Simulation summary

- C10H12P2O8S2 [P-1, #2]: HSE06+D3(BJ) heat of formation -0.3 eV/atom
- Ni5Pd [P-62m, #189]: GGA-PBEsol heat of formation 0.1 eV/atom
- Au2O4PTl [I-42m, #121]: revTPSS (remark: doubtful: it includes the strain energy of another functional's geometry) heat of formation -0.8 eV/atom
- Ga4GeSe8Sn [R3m, #160]: AM05 (remark: doubtful: it includes the strain energy of another functional's geometry) heat of formation -0.3 eV/atom
- CuF6Ni [R-3, #148]: GGA-PBEsol heat of formation -1.5 eV/atom
- HfN6Zr5 [P-62m, #189]: TM heat of formation -1.5 eV/atom
- Nb2Ir3Ru3 [P-3m1]: SCAN (remark: doubtful: it includes the strain energy of another functional's geometry) heat of formation -0.5 eV/atom
- Cd5Sc4Ti [P4/mmm, #123]: MACE-MPA-0 (machine-learned potential) heat of formation -0.2 eV/atom
- GaPdSc [P-6m2, #187]: r²SCAN heat of formation -0.9 eV/atom
- HgPb2S4Sn [Cmmm, #65]: HSE (remark: doubtful: it includes the strain energy of another functional's geometry) heat of formation -0.3 eV/atom
- C2H4FNS [P-1, #2]: LDA (remark: doubtful: it includes the strain energy of another functional's geometry) heat of formation -0.5 eV/atom
- HfPSe [Immm, #71]: r²SCAN (remark: doubtful: it includes the strain energy of another functional's geometry) heat of formation -1.2 eV/atom
- Bi2CuNaO2S2 [P-4m2, #115]: LDA heat of formation -1.0 eV/atom
- CuOPTh [P4/nmm, #129]: BEEF-vdW (remark: doubtful: it includes the strain energy of another functional's geometry) heat of formation -2.0 eV/atom
- Cr2B [I4/mcm]: MACE-MPA-0 (machine-learned potential) heat of formation -0.4 eV/atom
- Al8NiTa2Ti [Pmm2, #25]: PET-OMat-S (machine-learned potential) heat of formation -0.3 eV/atom
- AgAu2Ni3Pb2 [Amm2, #38]: r²SCAN heat of formation 0.2 eV/atom
- CN2Zr3 [P-6m2, #187]: r²SCAN heat of formation -1.6 eV/atom
- Co4Ir4Nb3Rh [P2/m, #10]: PET-OMat-S (machine-learned potential) heat of formation -0.4 eV/atom
- Ca2O3V [Immm, #71]: MS1 (remark: doubtful: it includes the strain energy of another functional's geometry) heat of formation -2.7 eV/atom
- Fe2MnSi3 [Cmmm, #65]: HSE (remark: doubtful: it includes the strain energy of another functional's geometry) heat of formation 0.1 eV/atom
- Al3GaS4Te2 [Cm]: rMS-RPBEl (remark: doubtful: it includes the strain energy of another functional's geometry) heat of formation -0.7 eV/atom
- Ag4Au4Si [I4/mmm, #139]: r²SCAN+SOC (remark: doubtful: it includes the strain energy of another functional's geometry) heat of formation 0.0 eV/atom
- AgAl2CuTe4 [Ama2, #40]: PET-MAD-S 1.6 (machine-learned potential) heat of formation -0.4 eV/atom
- Co4Mn3Pd [P-4m2, #115]: r²SCAN (remark: doubtful) heat of formation -0.1 eV/atom
- CuLiP2Sr2 [Pmm2, #25]: r²SCAN+SOC (remark: doubtful: it includes the strain energy of another functional's geometry) heat of formation -1.0 eV/atom
- Ag2AuIn4 [C2/m, #12]: AM05 (remark: doubtful: it includes the strain energy of another functional's geometry) heat of formation -0.1 eV/atom
- Ni8SbP2 [C2/m]: optPBE-vdW heat of formation -0.3 eV/atom
- CdK3P2Rb [R3m, #160]: GGA-PBEsol heat of formation -0.3 eV/atom
- Cd3MgS2Se2 [R-3m, #166]: SevenNet-l3i5 (machine-learned potential) heat of formation -0.7 eV/atom
- CCr2La2Si2 [I4/mmm, #139]: r²SCAN heat of formation -0.4 eV/atom
- Cu2GeHgS2Te2 [Fmm2, #42]: r²SCAN heat of formation -0.2 eV/atom